Simulation summary

Compound, Symmetry, Case, Method, Remark, Result
alpha-alumina, R-3c, "nearest-neighbor C_Al–Ga_Al pair, charge +3, spin 1, about C1 symmetry, nucleus: O with 4 Al at 1.87 to 2.07 Å, 2.44 Å from the atom with the most spin", HSE06, "the sign means little, as η is near 1", quadrupole coupling eQVzz/h of ¹⁷O 1.07 MHz; field-gradient asymmetry η 0.98
monoclinic HfO2, P21/c, "Lu on Hf's site next to a vacancy of O, charge 0, spin 1/2, on the O site with 3 Hf at a mean 2.08 Å, about C1 symmetry, nucleus: O with 3 Hf at 2.05 to 2.11 Å, 2.11 Å from the atom with the most spin", r²SCAN on HSE06 geometries, "the sign means little, as η is near 1", quadrupole coupling eQVzz/h of ¹⁷O 1.17 MHz
rutile (titanium dioxide), -, "point defect V_O, charge 0, spin 1, about C1 symmetry, nucleus: O with 3 Ti at 1.88 to 1.98 Å, 8.35 Å from the atom with the most spin", r²SCAN on HSE06 geometries, "the sign means little, as η is near 1", quadrupole coupling eQVzz/h of ¹⁷O 1.05 MHz
monoclinic zirconia, P2_1/c, "nearest-neighbor Sc_Zr–Y_Zr pair, charge -1, spin 1/2, about C1 symmetry, nucleus: O with 2 Zr at 2.05 to 2.12 Å and 1 Sc at 2.08 Å, 2.8 Å from the atom with the most spin", r²SCAN on HSE06 geometries, this charge is never the stable one, quadrupole coupling eQVzz/h of ¹⁷O -1.38 MHz; net spin on the atom (in its Voronoi cell) 0.067 electrons
HZO (HfZrO4), Pc, "nearest-neighbor N_O–W_Hf pair, polar orthorhombic phase, Hf and Zr in alternate (001) planes, charge 0, spin 1/2, on the O site with 2 Hf and 1 Zr at a mean 2.11 Å, about C1 symmetry, nucleus: O with 1 W at 2.09 Å, 2 Zr at 2.14 to 2.28 Å and 1 Hf at 2.38 Å, 2.09 Å from the atom with the most spin", r²SCAN on HSE06 geometries, -, quadrupole coupling eQVzz/h of ¹⁷O -2.20 MHz; net spin on the atom (in its Voronoi cell) 0.032 electrons